gas-phase reaction Nb((CH3)3CN)(N(CH3)2)3 → Nb((CH3)3CN)(CH3NCH2)(N(CH3)2) + HN(CH3)2 by rev-vdW-DF2//PBE0-D3(BJ) (remark: the same calculation in ωB97M-V missed its lab check on main-group barriers; the saddle lies below the separated products) => transition-state enthalpy relative to reactants at 298 K, one step 129.9 kJ/mol
gas-phase reaction HfCl4 + C6H5OH → Hf(OC6H5)Cl3 + HCl, second reactant: a molecular model of a phenolic hydroxyl; surface modeled: an oxidised carbon mask, or a resist by r2SCAN-D4//ωB97X-D3(BJ) (remark: not checked against measurements; the saddle lies below the separated products) => singlet TS enthalpy relative to isolated reactants (T = 298 K) 1.3 kJ/mol
gas-phase reaction Rh(acac)(cod) → Rh(CH3)(cod) + CH3C(O)CHCO, acac: acetylacetonate, cod: 1,5-cyclooctadiene by r2SCAN+rVV10//PBE0-D3(BJ) (remark: the same calculation in ωB97M-V missed its lab check on main-group barriers; the saddle lies below the separated products; a bond opens before this saddle, over an unknown barrier) => transition-state enthalpy relative to reactants at 298 K, one step 156.3 kJ/mol
gas-phase reaction W(NEt2)6 + NH3 → W(NH2)(NEt2)5 + HNEt2 by r2SCAN-D4//PBE0-D3(BJ) (remark: not checked against measurements; the barrier from the reactants' complex may be much higher) => single-step enthalpy of the transition state relative to separated reactants at 298 K 272.7 kJ/mol
gas-phase reaction Si3H8 + NH3 → SiH(SiH3)2(NH2) + H2 by CCSD(T)//PBE0-D3(BJ) (remark: not checked against measurements; the barrier from the reactants' complex may be much higher) => single-step enthalpy of the transition state relative to separated reactants at 298 K 162.5 kJ/mol
gas-phase silylation Co(acac)2 + SiH4 → Co(SiH3)(acac) + Hacac, Hacac: acetylacetone (enol), acac: acetylacetonate by r2SCAN-D4//ωB97X-D3(BJ) (remark: not checked against measurements; the saddle lies below the separated products) => enthalpic barrier on the quartet potential energy surface at 298 K with respect to infinitely separated reactants 128.7 kJ/mol
gas-phase reaction Ga(iPr)3 + H2O → Ga(iPr)2(OH) + C3H8 by PBE0-D3(BJ) (remark: not checked against measurements; the barrier from the reactants' complex may be much higher) => single-step enthalpy of the transition state relative to separated reactants at 298 K 30.2 kJ/mol, activation entropy ΔS‡ at 298 K and 1 bar, elementary step, referenced to the isolated reactants -154 J/(mol K)
gas-phase reaction SiCl3CH2CHCH2 → CH2CHCH2Cl + SiCl2 by r2SCAN+rVV10//PBE0-D3(BJ) (remark: the same calculation in ωB97M-V missed its lab check on main-group barriers; the saddle lies below the separated products) => transition-state enthalpy relative to reactants at 298 K, one step 313.6 kJ/mol
gas-phase silyl group transfer between MoOCl4 and SiH2Cl2 producing MoO(SiHCl2)Cl3 and HCl by PBE0-D3(BJ)//ωB97X-D3(BJ) (ωB97X-V for some structures) (remark: not checked against measurements) => singlet TS enthalpy relative to isolated reactants (T = 298 K) 113.0 kJ/mol
gas-phase reaction SiCl(CH3)3 → Si(CH2)(CH3)2 + HCl by ωB97M(2)//PBE0-D3(BJ) (remark: the same calculation in ωB97M-V missed its lab check on main-group barriers; the saddle lies below the separated products) => transition-state enthalpy relative to reactants at 298 K, one step 314.1 kJ/mol
gas-phase reaction Ta(NEt2)5 + H2O → Ta(NEt2)4(OH) + HNEt2 by ωB97M(2)//PBE0-D3(BJ) (remark: not checked against measurements; the reactants first form a complex; the barrier from the reactants' complex may be much higher) => single-step enthalpy of the transition state relative to separated reactants at 298 K -0.9 kJ/mol
the gas-phase reaction Si(NHEt)(NMe2)3 → SiH(NMe2)3 + HN=CHMe by ωB97M(2)//PBE0-D3(BJ) (remark: not checked against measurements) => HTS − H_reactants at 298 K, single step 319.6 kJ/mol